Computed values

At the DFT (PBEsol) level, Ca$_3$Ni$_2$O$_5$ [No. 71] (remark: doubtful) shows a volume of 11.6 Å³/atom.